DFT results

Formula & Symmetry & System & Functional & Result \\
\hline
Zr2W2S5Se3 & P3m1 & - & PBE+D3(BJ) & density of electronic states g(E) within roughly 0.4 eV on either side of the Fermi level 0.256 states/eV per atom \\
ZnCdSeTe & R3m & +1.6% biaxial strain parallel to (0001) & PBE & computed lowest direct bandgap 0.618 eV \\